DFT results

GGA-PBEsol gives ScHOSe (P2$_{1}$/m) (cell parameters taken from YHOSe) a static ε$_{r}$ of 26.0. GGA-PBEsol gives PbCaAgLiBr$_{6}$ (R3) a static ε$_{r}$ of 11.5. r²SCAN gives Na2LiTlI4 (Cmmm) a static ε$_{r}$ of 13.8. GGA-PBEsol gives In$_{2}$ScYN$_{4}$ (P2/m) a static ε$_{r}$ of 47.7. r²SCAN+D3(BJ) predicts that orthorhombic CaGeO$_{3}$ perovskite has a static ε$_{r}$ of 17.4. In the lab, it shows a static permittivity of 25 (perovskite, approximate, decompressed high-pressure phase, infrared reflectivity). GGA-PBEsol gives BiInNa$_{2}$IBr$_{5}$ (P1) a static ε$_{r}$ of 14.4. r²SCAN predicts that TiGeO$_{4}$ (I$\bar{4}$m2) ((110) in-plane biaxial strain of -2.4%) has a static ε$_{r}$ of 16.4. GGA-PBEsol predicts that PbOsTaLi (F$\bar{4}$3m) has a static ε$_{r}$ of 41.9.